As on C's site next to Be on C's site in C [Fd-3m] (charge +1, atom: Be with 6 C at 1.64 to 1.95 Å and 1 As at 1.97 Å, part of the defect) was studied in r2SCAN ΔSCF (remark: such values missed their lab check, which had only other elements; one k-point can split like atoms by about 0.3 eV), where its Be 1s core-level binding energy shift relative to substitutional Be on the C site in charge state -2 equals 7.89 eV. Within r2SCAN ΔSCF, a V_As-Be_Ga pair in zinc blende gallium arsenide (charge 0, atom: Be with 3 As at 2.21 Å, part of the defect) (remark: such values missed their lab check, which had only other elements; one k-point can split like atoms by about 0.3 eV) is found to have a Be 1s core-level binding energy shift relative to substitutional Be on the Ga site in charge state -1 of 0.73 eV. Within HSE06 ΔSCF on r2SCAN geometries, a Be_Ga-As_N pair in wurtzite gallium nitride [P6_3mc, no. 186] (charge -1, atom: Be with 3 N at 1.78 Å and 1 As at 2.12 Å, part of the defect) (remark: such values missed their lab check, which had only other elements) is found to have a Be 1s core-level binding energy shift relative to substitutional Be on the Ga site in charge state -1 of -0.54 eV. Within HSE06 ΔSCF on r2SCAN geometries, a vacancy of O next to interstitial H in wurtzite BeO [P63mc] (charge +1, atom: Be with 3 O at 1.58 Å, 1.9 Å from the defect) (remark: such values missed their lab check, which had only other elements; the H fills the vacancy) is found to have a Be 1s binding energy shift with respect to the pristine bulk of 1.13 eV.